## W replacing Ni at the coincidence-site interface joining the (110) face of NiAl to a graphene bilayer, a single solute atom per 1.04 nm², 9:20 in-plane cell ratio, misoriented by 30°, graphene strained 0.8%/-1.2%
r2SCAN+rVV10 results
remark: not checked against measurements; an idealized interface, with no sites tried inside the graphene
segregation energy from a substitutional site in bulk NiAl (negative if bound) (most stable site): -0.14 eV

## Cu substituting for Al at the Σ7 (321)[-111] symmetric tilt grain boundary in CsCl-type NiAl, substituting on the most open Al site, one solute atom per 0.92 nm²
r2SCAN results
remark: not checked against measurements
segregation energy from a substitutional site in bulk NiAl (negative if bound): -0.07 eV